First-principles data

CsSbP2S6 (space group P2_1) by PBE => volume 29.9 Å³/atom
ordered Ba0.75Sr0.25O (space group I4/mmm) by r2SCAN => volume 20.3 Å³/atom
CsAlTiO4 (space group R-3m) by r2SCAN+U => volume 19.9 Å³/atom
NbVCo4 (space group F-43m) by LDA => volume 11.3 Å³/atom